Computed values

crystal	space group	case	method	binding energy of one added He atom [eV]	volume that one added He atom takes up [Å³]	change of the cell's net moment with one He atom added [μB]
Ti$_{3}$Nb$_{2}$Ge$_{3}$	P6$_{3}$/mcm, hexagonal	He interstitial	DFT (r2SCAN)	-1.92	4.0	0.69
alpha-zirconium monosilicide	-	He interstitial	DFT (r2SCAN)	-3.52	6.1	0.00
MgZr4C2N3	P3m1	interstitial He	DFT (r2SCAN)	-1.31	2.4	0.00
Nb5Ge3	I4/mcm	interstitial He	DFT (r2SCAN)	-3.57	7.3	0.00
ZrPtGe	F-43m, cubic	He interstitial	DFT (r2SCAN)	-1.05	2.6	0.00
Nb$_{5}$Ga$_{3}$	I4/mcm, tetragonal	He interstitial	DFT (r2SCAN)	-3.38	7.1	0.00
D022 niobium trialuminide	I4/mmm, tetragonal	He interstitial	DFT (r2SCAN)	-3.84	8.1	0.00
Zr$_{8}$N$_{5}$	P-4m2, tetragonal	He interstitial	DFT (r2SCAN)	-2.77	4.1	0.00
RuAl$_{3}$	P6$_{3}$/mmc, hexagonal	He interstitial	DFT (r2SCAN)	-1.77	3.6	0.00
YZr3N5	Cm	interstitial He	DFT (r2SCAN)	-0.62	1.7	0.00
NiCu$_{3}$Al$_{7}$	R3m, rhombohedral	He interstitial	DFT (r2SCAN)	-1.46	4.5	0.00